Simulation summary

formula & system & method & remark & ⟨d⟩ of the stretching bonds [Å] \\
\hline
α-cristobalite SiO$_{2}$(101) surface with 4.9 single silanol groups per nm² & band of the symmetric C-H stretch of CH3 bonded to N (6 modes per cell) at the reacting site after the step Ge-O-H* + Hf(NMe2)4 → Ge-O-Hf(NMe2)3* + HNMe2 (earlier: GeCl4 binds at O-H and loses Cl as HCl, then H2O replaces the grafted group's Cl with OH, releasing HCl (three times)), 1.6 nm² surface cell & PBEsol & the product may have lower forms & 1.111 \\